crystal & symmetry & system & theory & remark & result \\
\hline
Ag$_2$AlInO$_4$ & #164 & for T = 600 K & r²SCAN & - & κ$_{ph}$ 6.8 W/(m K); lattice thermal conductivity κ$_l$ in the absence of isotopic disorder 6.9 W/(m K); lattice thermal conductivity at a crystallite size of 100 nm 5.3 W/(m K); lattice thermal diffusivity 2.3 mm²/s; C$_V$ per unit volume 3.03 MJ/(m³ K); heat-capacity-weighted anharmonic phonon linewidth as a percentage of frequency 5.0 \\
SrNb2O6 & P-31m & O 1s core level & HSE06 & - & VBM-referenced binding energy (BE) 526.17 eV \\
AgCuGa$_2$Se$_2$Te$_2$ & #5 & - & r2SCAN with spin–orbit coupling & The undoped crystal's own electrons and holes change the coefficient by 10 μV/K or more up to 10¹⁸ per cm³ at 600 K and up to 10¹⁹ at 900 K, and the second set's often at heavier doping and lower temperature too. Those values, of which some even have their sign reversed, hang on the gap, and on giving electrons and holes the same relaxation time. r2SCAN usually makes a gap too narrow. HSE06 gives these bands a gap of 1.07 eV & carrier concentration n = p in the undoped material at 300 K 1.4e+14 per cm³; carrier concentration n = p in the undoped material at 600 K 7.2e+16 per cm³; carrier concentration n = p in the undoped material at 900 K 8.8e+17 per cm³ \\
Bi$_2$S$_2$Te & #160 & - & r2SCAN+rVV10 and r2SCAN & signs depend on the cell's orientation & piezoelectric stress coefficient e$_{15}$ -0.43 C/m²; piezoelectric stress coefficient e$_{22}$ 0.39 C/m²; piezoelectric stress coefficient e$_{31}$ -0.27 C/m²; piezoelectric stress coefficient e$_{33}$ -0.60 C/m² \\
Br$_6$In$_2$Th & #15 & electrons & r2SCAN with spin–orbit coupling & - & thermopower at 900 K for a doping level of 1e+18 cm⁻³ -759 uV/K; thermopower at 900 K for a doping level of 1e+19 cm⁻³ -561 uV/K; thermopower at 900 K for a doping level of 1e+20 cm⁻³ -363 uV/K; thermopower at 900 K for a doping level of 1e+21 cm⁻³ -165 uV/K \\
IrSSb & #29 & - & r2SCAN with spin–orbit coupling & The undoped crystal's own electrons and holes change the coefficient by 10 μV/K or more up to 10¹⁸ per cm³ at 900 K, and the second set's often at heavier doping and lower temperature too. Those values hang on the gap, and on giving electrons and holes the same relaxation time. r2SCAN usually makes a gap too narrow. HSE06 gives these bands a gap of 1.79 eV & intrinsic thermopower at 900 K with a scattering rate proportional to the density of states -682 uV/K \\
CuNa$_5$O$_2$S & #123 & electrons & r2SCAN with spin–orbit coupling & - & thermopower at 300 K for a doping level of 1e+18 cm⁻³ -434 uV/K; thermopower at 300 K for a doping level of 1e+19 cm⁻³ -241 uV/K; thermopower at 300 K for a doping level of 1e+20 cm⁻³ -88 uV/K; thermopower at 300 K for a doping level of 1e+21 cm⁻³ -55 uV/K \\
BaO$_8$V$_2$Zn$_2$ & #147 & - & r²SCAN & - & strongest IR peak position 766 cm^-1; IR intensity of the most intense mode 5129 km/mol; total intensity of the IR-active modes 8774 km/mol; highest polar longitudinal optical phonon frequency 1053 cm^-1 \\